amorphous In-Zn oxide (In:Zn = 1:5), 12 In atoms, defect-free, quenched sample 6
functional: r²SCAN
remark: such values missed their lab check, which had only other elements; a learned potential made the glass
average magnitude of the ¹¹⁵In quadrupole coupling constant C_Q over all In atoms: 195 MHz
magnitude of the ¹¹⁵In quadrupole coupling constant C_Q averaged over the 5 atoms with 5 O nearest neighbors: 185 MHz
magnitude of the ¹¹⁵In quadrupole coupling constant C_Q averaged over the 6 atoms with 6 O nearest neighbors: 193 MHz

bare Co(0001), O atom (bonded to H and C, and to Co of the surface) of intact adsorbed BuOH, coverage 1.19 per nm²
functional: r²SCAN on r²SCAN+rVV10 geometries
Bader atomic charge q(O) in the electronic ground state: -1.20 e
q_Bader(O) with the core hole (hole charge included): -0.94 e
increase in the adsorbate's Bader electron population with the core hole (an overestimate of the charge transfer): 0.41

Ta-doped In2O3 (Ia-3, 4.8×10²⁰ cm⁻³, 1.56% of In sites substituted), neutral dopants periodically arranged on sites of symmetry 2 with 6-fold oxygen coordination, undoped lattice constants from r2SCAN, SOC omitted
functional: TASK on r²SCAN geometries
remark: the same calculation in HSE06 missed its lab check; another form is close in energy, and other methods may prefer it
calculated Eg(doped) − Eg(undoped), taken between host-like band edges: -0.011 eV

cubic scandium oxide, vacancy-fluorine pair (V_O–F_O), charge -3, atom: Sc with 4 O at 2.06 to 2.19 Å and 1 F at 2.53 Å, 2.0 Å from the defect
functional: r²SCAN ΔSCF
remark: such values missed their lab check, which had only other elements
Sc 2p initial-state CLS vs. the equivalent site in defect-free bulk: -1.48 eV

bare rutile TiO2(110), ordered monolayer of the phosphonic acid C4H11O3P (R-PO(OH)2 → RPO3H* + H*, R = butyl, H* on a surface anion), 3.49 molecules per nm², 2 per cell
functional: BEEF-vdW on rev-vdW-DF2 geometries
remark: this kind of calculation missed its lab check; sensitive to the slab's thickness; such changes were mostly too negative; protons moved, so the layer isn't quite the equation's product
work function change upon coating (vacuum level shift, no band bending): -1.38 eV

amorphous gallium zinc oxide with an atomic Ga:Zn ratio of 1:1, 10 O atoms (those within 4 Å of the defect) at interstitial H (charge -1; as H on metal; nearest metals Zn at 1.6 Å, Zn at 1.6 Å, Ga at 2.7 Å, Ga at 3.0 Å and Ga at 3.4 Å)
functional: r²SCAN
remark: not checked against measurements; a learned potential made the glass; usually not the lowest form at this charge; includes a lasting rearrangement of the glass; without the cell's charged background, about 0.2 eV higher per unit of positive charge
mean initial-state O 1s core-level shift (CLS) in binding energy vs. the same atoms without the defect: 0.05 eV

α-cristobalite SiO2(101) with 2.4 OSiMe3 and 2.4 OH per nm², band of the bend of OH bonded to Si (mixed with the rock of CH3 bonded to Si; 2 modes per cell), 1.6 nm² cell
functional: PBEsol
remark: such values missed their lab check in r2SCAN+rVV10; one of several forms of this termination; less sure, as it couples to atoms that were held
intensity-weighted ⟨ν̃_harm⟩: 812 1/cm

amorphous In-Ga oxide (In:Ga = 1:1), O atom (neighbours Ga at 2.00 Å (which has 4 O), In at 2.15 Å (5 O), In at 2.24 Å (6 O), In at 2.39 Å (6 O); 2.19 Å from the defect) at an O vacancy (charge +2; the missing O was bonded to 1 In and 3 Ga; nearest metals Ga at 2.2 Å, Ga at 2.3 Å, Ga at 2.3 Å, In at 2.7 Å and Ga at 3.0 Å)
functional: HSE06 ΔSCF on r²SCAN geometries
remark: not checked against measurements; a learned potential made the glass; without the cell's charged background, about 0.2 eV higher per unit of positive charge
O 1s core-level binding energy shift relative to the O average in the defect-free film: 0.24 eV

monoclinic zirconia (P21/c, No. 14), gallium-carbon pair (Ga_Zr–C_O), charge +2, spin 1/2, on the O site with 3 Zr at a mean 2.09 Å, about C1 symmetry, nucleus: Zr with 7 O at 2.05 to 2.30 Å, 3.47 Å from the atom with the most spin
functional: r²SCAN on HSE06 geometries
remark: the isotropic part lacks core polarization; in a test radical the isotropic part was over 25% off the all-electron value
Zr-91 spin-dipolar hyperfine constant A_dip (A∥ = A_iso + 2A_dip): -1.39 MHz

gaseous As(OH)(OiPr)2, name: hydroxydiisopropoxyarsine
functional: binary-encounter-Bethe (BEB) theory on Hartree-Fock orbitals with an ωB97M-V threshold
remark: not checked against measurements
k_ion (Maxwellian electrons, kBT = 2 eV): 2.8e-16 m³/s
k_ion (Maxwellian electrons, kBT = 3 eV): 2.7e-15 m³/s
k_ion (Maxwellian electrons, kBT = 5 eV): 2.2e-14 m³/s
k_ion (Maxwellian electrons, kBT = 10 eV): 1.3e-13 m³/s

bare β-Si3N4 (0001) surface, Si atom (bonded to 4 C) of intact adsorbed SiMe4, at a coverage of 0.67/nm²
functional: r²SCAN ΔSCF on r²SCAN+rVV10 geometries
remark: not checked against measurements; the surface is metastable, as it has a lower form; at best metastable, as a reacted form is lower
core-level Si 2p3/2 binding-energy shift (relative to Si bonded to 4 C in gaseous SiMe4): 0.96 eV
initial-state part of the Si 2p3/2 shift (relative to Si bonded to 4 C in gaseous SiMe4): 2.16 eV
final-state (screening) part of the Si 2p3/2 shift (relative to Si bonded to 4 C in gaseous SiMe4): -1.20 eV

unsupported 12-cation-layer (011) slab cleaved from ferroelectric o-Hf0.5Zr0.5O2 (Pca21), polar along c, Hf and Zr ordered in alternate layers, positive face carrying 1 extra OH⁻ and negative face 1 extra H⁺ per 37 Å²
functional: one-shot HSE06 on r²SCAN+rVV10 orbitals and geometries
remark: not checked against measurements; the bare film is only metastable
H2O uptake energy of the bare film, normalised to the number of charge pairs placed on its faces (negative if favourable): -3.585 eV

molybdenum phosphide (P-6m2, No. 187), WC-type, uniaxial tension along [0001], other stress components relaxed
functional: RPBE
σ_true at 1% tensile strain: 3.69 GPa
σ_true at 2.5% tensile strain: 9.01 GPa
σ_true at 5% tensile strain: 17.1 GPa
σ_true at 7.5% tensile strain: 23.3 GPa
σ_true at 10% tensile strain: 26.3 GPa
σ_true at 12.5% tensile strain: 28.5 GPa

gas-phase ligand exchange Rh(EtCp)(cod) + AlCl3 → Rh(cod)Cl + Al(EtCp)Cl2, cod: 1,5-cyclooctadiene
functional: ωB97X-D3(BJ)
new Rh–Cl bond length in the first product: 2.27 Å
Rh–Cl Mayer bond order in the first product (new bond): 0.83
Hirshfeld stockholder charge on the first product's rhodium atom: 0.36 e
length of the new aluminum–carbon bond in the second reaction product: 2.18 Å
Mayer bond index for the Al-C bond formed in the second product: 2.16
partial atomic charge of aluminum in the second product (Hirshfeld method): 0.45 e

amorphous In-Ga-Zn oxide (In:Ga:Zn = 1:4:1), Zn atom (bonded to 4 O; 2.46 Å from the defect) at an O vacancy (charge +2; the missing O was bonded to 2 Ga and 1 Zn; nearest metals Ga at 2.2 Å, Zn at 2.5 Å, Ga at 2.9 Å, Ga at 3.0 Å and Ga at 3.2 Å)
functional: r²SCAN
remark: such values missed their lab check; a learned potential made the glass; includes a lasting rearrangement of the glass
⁶⁷Zn quadrupole coupling constant (C_Q): 25.3 MHz
ηQ: 0.69

hydroxylated monoclinic HfO2(-111), with 2.3 terminal OH and 2.3 bridging OH per nm², after 4.6 exchanges per nm² of OH for F, one impact of a neutral 25 eV Ar atom, incident along the normal, aimed at a point 0.1 Å from the highest Hf atom, on a line that passes 1.88 Å from F 0.6 Å above the top and 0.10 Å from Hf 0.4 Å below the top, slab at 0 K, depths below the host's highest atom, negative above it
functional: r²SCAN molecular dynamics
remark: one trajectory, not a mean
distance from the impinging particle to its closest neighbor after 39.4 fs of simulation time: 2.21 Å
distance from the impinging particle to its closest neighbor after 48.5 fs of simulation time: 2.90 Å
distance from the impinging particle to its closest neighbor after 57.4 fs of simulation time: 3.27 Å
distance from the impinging particle to its closest neighbor after 66.3 fs of simulation time: 3.68 Å

ferroelectric Pca2_1 Hf0.5Zr0.5O2(001) film sandwiched between Ti-terminated TiN(111) electrodes under short-circuit conditions, 8 cation planes thick, ordered alloy, rock-salt TiN strained to fit the film, abrupt single-domain model, polarization counted from cubic fluorite, with W in place of the metal of the electrode's first plane at its top interface
functional: r²SCAN+rVV10
remark: not checked against measurements
ferroelectric modulation of the two-interface mean electron barrier (P↑ minus P↓): 0.43 eV
net energy change on reversing the polarization from down to up: -1.31 J/m^2
VTE at which both polarities are equally favorable in energy (first-order estimate): 1.25 V

single Sn adatom at a close-packed step of Ta(110)
functional: RPBE
E(step foot) − E(terrace): -0.801 eV

amorphous Ta2O5 with 4.7 OH per nm², reaction O-Ti(NMe2)3* + H2O → O-Ti(NMe2)2(OH)* + HNMe2 (co-reactant's ligand exchange; following O-H* + Ti(NMe2)4 → O-Ti(NMe2)3* + HNMe2; the grafted Ti is bonded to two O and one OH of the surface), 1.27 nm² cell
functional: transition-state theory on ωB97M-V//r²SCAN+rVV10
remark: r2SCAN+rVV10 missed its lab check on barriers; a barrierless path may exist; a higher saddle may lie on the way; a lower path may exist; one patch of a glass that a learned potential made; other bonds change too
log k (base 10, s⁻¹) referenced to the adsorbed state, T = 100 °C: 8.0
log k (base 10, s⁻¹) referenced to the adsorbed state, T = 200 °C: 9.3
log k (base 10, s⁻¹) referenced to the adsorbed state, T = 300 °C: 10.2
log k (base 10, s⁻¹) referenced to the adsorbed state, T = 400 °C: 10.8

cuprite cuprous oxide, sodium-chlorine pair (Na_Cu–Cl_O), most stable geometry for each charge state
functional: HSE06
remark: not checked against measurements
ΔEf (q = +1, EF = E_VBM) at a hydrostatic volume change ΔV/V0 = -1.5%: 295 meV
ΔEf (q = +1, EF = E_VBM) at a hydrostatic volume change ΔV/V0 = +1.5%: -290 meV
change in defect formation energy at -2% biaxial strain in the (001) plane, most favorable orientation, charge state +1, Fermi level at the VBM: 158 meV
change in defect formation energy at +2% biaxial strain in the (001) plane, most favorable orientation, charge state +1, Fermi level at the VBM: -31 meV
change in defect formation energy at -1% strain under uniaxial stress along [110] for charge state +1, most favorable orientation, Fermi level at the VBM: 31 meV
change in defect formation energy at +1% strain under uniaxial stress along [110] for charge state +1, most favorable orientation, Fermi level at the VBM: -14 meV

fluorine incorporated in place of oxygen in an amorphous oxide of In, Ga and Zn in the atomic ratio 2:3:1, on the O site with neighbors Ga (1.88 Å), Ga (2.02 Å), Zn (2.12 Å) and In (2.22 Å) in the pristine host
functional: HSE06 (relaxed in HSE06)
remark: a learned potential made the glass; not checked against measurements; one site in one model; one of its charges may have a lower form; includes a lasting rearrangement of the glass
transition level (+/-) below Ec: -0.96 eV

tetragonal (P4mm) PbTiO3(001) sandwiched between SrO-terminated SrRuO3(001) electrodes under short-circuit conditions, 17 cation planes thick, ending in TiO2, cubic perovskite SrRuO3 strained to fit the film, abrupt single-domain model, with Nb in place of all the outermost cations at its top interface, polarized away from the top interface, reached by spontaneous reversal from the opposite polarity, at the interface that the polarization points toward
functional: r²SCAN+rVV10
remark: not checked against measurements; the film reconstructed here
distance between the film's outermost cation plane and the first electrode plane: 1.94 Å
rumpling of the electrode's first atomic plane: 0.29 Å
electrode Bader charge (half nearest the interface): -0.41 e/nm²
average Bader charge per O atom in the film's outermost O layer: -1.29 e
maximum height of the film's O atoms above its outermost cation plane: -0.21 Å

PZT 50/50 (R3m, No. 160), iron substitutional on zirconium (Fe_Zr)
functional: HSE06
remark: this charge state isn't settled
minimum Fe–O interatomic distance in charge state +2: 1.70 Å
Fe off-site displacement, q = +2: 0.25 Å

rutile SnO2 (P42/mnm), Pt on Sn's site, charge +1, spin 1/2, about D2h symmetry, nucleus: Sn with 6 O at 2.05 to 2.16 Å, 3.73 Å from the atom with the most spin, mean of 4 alike
functional: r²SCAN on HSE06 geometries
remark: the isotropic part lacks core polarization
Fermi contact term of the ¹¹⁹Sn hyperfine interaction: 47.7 MHz
anisotropic ¹¹⁹Sn hyperfine coupling constant b (A∥ = a + 2b): 1.61 MHz

amorphous InGaZnO4 with a surface OH density of 6.9 nm⁻², gain peak (mostly the O-H stretch of weakly hydrogen-bonded OH bonded to Ga) in the infrared difference spectrum (after less before, reacting groups only, field normal to the surface, 20 cm-1 line width) of the step O-HfCl3* + H2O → O-HfCl2(OH)* + HCl (earlier: HfCl4 binds at O-H and loses Cl as HCl), in-plane cell area of 1.2 nm²
functional: r²SCAN+rVV10
remark: such values missed their lab check in r2SCAN+rVV10; one small patch, and a learned potential made the glass; other bonds also changed, which the equation doesn't show; the product may have lower forms
harmonic vibrational frequency: 3697 1/cm

dimolybdenum nitride (I41/amd, No. 141), rhenium substitutional on molybdenum (Re_Mo)
functional: r²SCAN
remark: not checked against measurements; the host's order may not be its lowest; the perfect host can distort, which makes this less sure; the ideal crystal is unstable in this method; may not be converged with the cell's size
solution energy of Re relative to bulk Re and bulk Mo: 0.63 eV

NbN (P-6m2), Sn migration by the vacancy mechanism, on N's site, paired with a vacancy of N
functional: optB86b-vdW on r²SCAN geometries
remark: the same calculation in r2SCAN missed its lab check; an upper bound
Q at fixed vacancy concentration: 3.20 eV

dimerized (100) face of Si0.5Ge0.5, each dimer carrying OH on its silicon atom and H on its germanium atom, with the OH groups zigzagging from side to side along the row, N atom (in C8H26N4Sn; bonded to 2 C and Sn) of reacted Sn(NMe2)4 (turned into C8H26N4Sn (with H2 from the slab, on Ge)), at a coverage of 0.82/nm²
functional: HSE06 ΔSCF on r²SCAN+rVV10 geometries
remark: not checked against measurements; one random arrangement of the alloy; other products may be lower
XPS chemical shift of N 1s relative to nitrogen bonded to 2 C and Sn in gaseous tetrakis(dimethylamino)tin: -0.97 eV

interstitial H near the Ge(001)/SiO2 interface, within amorphous SiO2, 1.0 Å off interface 2, attached to 1 O in charge state q = +1, to 1 O in charge state q = -1
functional: TASK
remark: one site in one model; includes a wider rearrangement of the stack; the H stays a proton, with its electrons on the stack's own atoms; the same calculation in HSE06 missed its lab check
Hubbard U of the defect level, U_eff, with q = 0 as the middle charge state: 0.35 eV

alpha-alumina, zinc-lanthanum pair (Zn_Al–La_Al), charge 0, spin 1/2, about C1 symmetry, nucleus: Al with 6 O at 1.85 to 1.98 Å, 1.85 Å from the atom with the most spin
functional: r²SCAN on HSE06 geometries
remark: the sign means little, as η is near 1
²⁷Al nuclear quadrupole coupling constant (NQCC): 2.54 MHz

α-Ga2O3 (R-3c) with a 6.25% Si fraction on the Ga sublattice (2.6×10²¹ cm⁻³), neutral dopants in a periodic supercell, undoped r2SCAN lattice parameters, without SOC
functional: LAK on r²SCAN geometries
remark: not checked against measurements
Fermi level relative to the conduction band minimum: 1.756 eV

amorphous In2O3 (a-In2O3), In atom (bonded to 5 O; 3.48 Å from the defect) at an O vacancy with one H 2.8 Å away (charge -1; as H on metal; the missing O was bonded to 4 In; the metals nearest to the vacant site are In at 1.8 Å, In at 2.1 Å, In at 2.1 Å, In at 2.6 Å and In at 3.7 Å)
functional: LAK on r²SCAN geometries
remark: such values missed their lab check, which had only other elements; a learned potential made the glass; it may ionize in a larger cell; metals trap two of the electrons, and in HSE06 such forms are almost never as stable as charge +1
C_Q(¹¹⁵In): -223 MHz